Computed values

Within transition-state theory on HSE06-D3(BJ)//r2SCAN+rVV10, the reaction O-H* + Ru(tmm)(CO)3 → O-Ru(CO)3(tmm·H)* (Ru(tmm)(CO)3 = tricarbonyl(trimethylenemethane)ruthenium) at a full inhibitor layer of aniline (bound by aniline + OH* → C6H6N* + H2O; 4.3 per nm²), less one molecule per cell, on amorphous InGaZnO4 with 6.9 OH per nm² (1.16 nm² cell, gas at 10 Pa) (remark: not checked against measurements; one patch of a glass that a learned potential made; other bonds change too; the product can fall back, so it assumes a further step that takes 1 s; the slab has a lower form; with estimated vibrations) is found to have a log10 of net reaction events per site per second at 150 °C, disregarding competing reactions of -20.5, a log10 of net reaction events per site per second at 250 °C, disregarding competing reactions of -18.1 and a log10 of net reaction events per site per second at 350 °C, disregarding competing reactions of -17.4.